Computed values

* amorphous indium zinc oxide with an atomic In:Zn ratio of 1:1, hydroxyl's O at interstitial H (charge -1; with two electrons trapped on metals): r2SCAN (remark: such values missed their lab check; a learned potential made the glass; most sites may ionize in a larger cell; some sites aren't minima in HSE06; most sites include a lasting rearrangement of the glass; most sites are probably less stable than at charge +1) ¹⁷O C_Q magnitude (mean of 30 sites) 5.25 MHz, minimum absolute nuclear quadrupole coupling constant C_Q of oxygen-17 among 30 sites 2.66 MHz, maximum magnitude of the ¹⁷O quadrupolar coupling constant C_Q over 30 sites 7.03 MHz, standard deviation (1σ) of the magnitude of the ¹⁷O quadrupolar coupling constant C_Q over 30 sites 1.15 MHz, average of abs(C_Q) for oxygen-17 over the 4 sites where it is bound to 2 In 6.15 MHz, mean magnitude of the ¹⁷O quadrupolar coupling constant C_Q over the 8 sites coordinated by 2 In and 1 Zn 4.72 MHz
* amorphous In$_2$O$_3$ (a-In$_2$O$_3$), hydroxyl's O at an O vacancy holding two H (charge +2): r2SCAN (remark: such values missed their lab check; a learned potential made the glass) ¹⁷O C_Q magnitude (mean of 7 sites) 5.35 MHz, minimum absolute nuclear quadrupole coupling constant C_Q of oxygen-17 among 7 sites 4.62 MHz, maximum magnitude of the ¹⁷O quadrupolar coupling constant C_Q over 7 sites 5.93 MHz, standard deviation (1σ) of the magnitude of the ¹⁷O quadrupolar coupling constant C_Q over 7 sites 0.44 MHz
* amorphous In-Ga-Zn oxide (In:Ga:Zn = 4:1:1), O atom (of those within 4 Å) whose 1s level changes most at an O vacancy holding one H (charge -1; with two electrons trapped on metals): HSE06 on r2SCAN geometries (remark: such values missed their lab check; a learned potential made the glass; most sites may ionize in a larger cell; some sites aren't minima in HSE06; some sites include a lasting rearrangement of the glass; most sites are probably less stable than at charge +1) mean magnitude of the ¹⁷O quadrupolar coupling constant C_Q over the 5 sites coordinated by 3 In and 1 Ga 2.71 MHz, average of abs(C_Q) for oxygen-17 over the 3 sites where it is bound to 4 In 2.44 MHz
* amorphous phase of In-Ga-Zn-O with 5:1:3 cation stoichiometry, hydroxyl's O at an O vacancy holding two H (charge +2): r2SCAN (remark: such values missed their lab check; a learned potential made the glass; some sites include a lasting rearrangement of the glass) ¹⁷O C_Q magnitude (mean of 6 sites) 4.68 MHz, minimum absolute nuclear quadrupole coupling constant C_Q of oxygen-17 among 6 sites 3.16 MHz, maximum magnitude of the ¹⁷O quadrupolar coupling constant C_Q over 6 sites 5.96 MHz, standard deviation (1σ) of the magnitude of the ¹⁷O quadrupolar coupling constant C_Q over 6 sites 0.93 MHz, average of abs(C_Q) for oxygen-17 over the 3 sites where it is bound to 3 In 4.58 MHz, mean magnitude of the ¹⁷O quadrupolar coupling constant C_Q over the 3 sites coordinated by 1 In and 2 Zn 4.79 MHz
* amorphous phase of In-Ga-Zn-O with 10:1:1 cation stoichiometry, O atom (of those within 4 Å) whose 1s level changes most at an O vacancy (charge +2): LAK on r2SCAN geometries (remark: such values missed their lab check; a learned potential made the glass; some sites aren't minima in HSE06; some sites include a lasting rearrangement of the glass) ¹⁷O C_Q magnitude (mean of 33 sites) 3.09 MHz, minimum absolute nuclear quadrupole coupling constant C_Q of oxygen-17 among 33 sites 0.41 MHz, maximum magnitude of the ¹⁷O quadrupolar coupling constant C_Q over 33 sites 5.95 MHz, standard deviation (1σ) of the magnitude of the ¹⁷O quadrupolar coupling constant C_Q over 33 sites 1.31 MHz, mean abs(C_Q) of ¹⁷O over 3 sites coordinated by 2 In, 1 Ga and 1 Zn 3.04 MHz, average of abs(C_Q) for oxygen-17 over the 6 sites where it is bound to 3 In 4.10 MHz
* amorphous gallium zinc oxide with an atomic Ga:Zn ratio of 5:1, O atom (of those within 4 Å) whose 1s level changes most at an O vacancy (charge 0): LAK on r2SCAN geometries (remark: such values missed their lab check; a learned potential made the glass; some sites include a lasting rearrangement of the glass) ¹⁷O C_Q magnitude (mean of 32 sites) 4.26 MHz, minimum absolute nuclear quadrupole coupling constant C_Q of oxygen-17 among 32 sites 1.39 MHz, maximum magnitude of the ¹⁷O quadrupolar coupling constant C_Q over 32 sites 5.69 MHz, standard deviation (1σ) of the magnitude of the ¹⁷O quadrupolar coupling constant C_Q over 32 sites 1.22 MHz, average of abs(C_Q) for oxygen-17 over the 3 sites where it is bound to 2 Ga 4.87 MHz, mean magnitude of the ¹⁷O quadrupolar coupling constant C_Q over the 14 sites coordinated by 2 Ga and 1 Zn 4.68 MHz
* amorphous indium gallium oxide with an atomic In:Ga ratio of 3:1, O atom (of those within 4 Å) whose 1s level changes most at an O vacancy holding one H (charge +1): r2SCAN (remark: such values missed their lab check; a learned potential made the glass; some sites aren't minima in HSE06; some sites include a lasting rearrangement of the glass) ¹⁷O C_Q magnitude (mean of 24 sites) 3.37 MHz, minimum absolute nuclear quadrupole coupling constant C_Q of oxygen-17 among 24 sites 0.93 MHz, maximum magnitude of the ¹⁷O quadrupolar coupling constant C_Q over 24 sites 6.83 MHz, standard deviation (1σ) of the magnitude of the ¹⁷O quadrupolar coupling constant C_Q over 24 sites 1.62 MHz, mean magnitude of the ¹⁷O quadrupolar coupling constant C_Q over the 4 sites coordinated by 2 In and 1 Ga 4.74 MHz, average of abs(C_Q) for oxygen-17 over the 4 sites where it is bound to 3 In 5.15 MHz
* amorphous phase of In-Ga-Zn-O with 1:1:2 cation stoichiometry, O atom (of those within 4 Å) whose 1s level changes most at interstitial H (charge -1): r2SCAN (remark: such values missed their lab check; a learned potential made the glass; some sites include a lasting rearrangement of the glass; most sites probably have a lower form) ¹⁷O C_Q magnitude (mean of 33 sites) 3.50 MHz, minimum absolute nuclear quadrupole coupling constant C_Q of oxygen-17 among 33 sites 1.11 MHz, maximum magnitude of the ¹⁷O quadrupolar coupling constant C_Q over 33 sites 5.54 MHz, standard deviation (1σ) of the magnitude of the ¹⁷O quadrupolar coupling constant C_Q over 33 sites 1.27 MHz, mean magnitude of the ¹⁷O quadrupolar coupling constant C_Q over the 4 sites coordinated by 2 In and 1 Ga 4.25 MHz, mean abs(C_Q) of ¹⁷O over 3 sites coordinated by 2 In, 1 Ga and 1 Zn 2.34 MHz
* amorphous In-Ga oxide (In:Ga = 1:2), O atom (of those within 4 Å) whose 1s level changes most at interstitial H (charge -1): LAK on r2SCAN geometries (remark: such values missed their lab check; a learned potential made the glass; some sites include a lasting rearrangement of the glass; most sites probably have a lower form) ¹⁷O C_Q magnitude (mean of 32 sites) 4.10 MHz, minimum absolute nuclear quadrupole coupling constant C_Q of oxygen-17 among 32 sites 1.57 MHz, maximum magnitude of the ¹⁷O quadrupolar coupling constant C_Q over 32 sites 5.94 MHz, standard deviation (1σ) of the magnitude of the ¹⁷O quadrupolar coupling constant C_Q over 32 sites 1.33 MHz, average of abs(C_Q) for oxygen-17 over the 3 sites where it is bound to 3 Ga 5.12 MHz, mean magnitude of the ¹⁷O quadrupolar coupling constant C_Q over the 6 sites coordinated by 2 In and 1 Ga 4.66 MHz
* amorphous indium gallium oxide with an atomic In:Ga ratio of 2:1, O atom (of those within 4 Å) whose 1s level changes most at an O vacancy holding one H (charge -1; with two electrons trapped on metals): r2SCAN (remark: such values missed their lab check; a learned potential made the glass; most sites may ionize in a larger cell; some sites aren't minima in HSE06; some sites include a lasting rearrangement of the glass; most sites are probably less stable than at charge +1) mean magnitude of the ¹⁷O quadrupolar coupling constant C_Q over the 5 sites coordinated by 3 In and 1 Ga 2.62 MHz, mean magnitude of the ¹⁷O quadrupolar coupling constant C_Q over the 5 sites coordinated by 1 In and 2 Ga 5.13 MHz
* amorphous gallium zinc oxide with an atomic Ga:Zn ratio of 2:1, O atom (of those within 4 Å) whose 1s level changes most at interstitial H (charge -1): r2SCAN (remark: such values missed their lab check; a learned potential made the glass; some sites include a lasting rearrangement of the glass; most sites probably have a lower form) average of abs(C_Q) for oxygen-17 over the 7 sites where it is bound to 3 Ga 5.28 MHz, mean magnitude of the ¹⁷O quadrupolar coupling constant C_Q over the 4 sites coordinated by 1 Ga and 2 Zn 4.55 MHz
* amorphous phase of In-Ga-Zn-O with 1:3:2 cation stoichiometry, O atom (of those within 4 Å) whose 1s level changes most at interstitial H (charge -1): r2SCAN (remark: such values missed their lab check; a learned potential made the glass; some sites aren't minima in HSE06; some sites include a lasting rearrangement of the glass; most sites probably have a lower form) mean abs(C_Q) of ¹⁷O over 3 sites coordinated by 1 In, 2 Ga and 1 Zn 2.22 MHz, mean abs(C_Q) of ¹⁷O over 6 sites coordinated by 1 In, 1 Ga and 1 Zn 4.26 MHz, mean abs(C_Q) of ¹⁷O over 4 sites coordinated by 1 In, 1 Ga and 2 Zn 2.83 MHz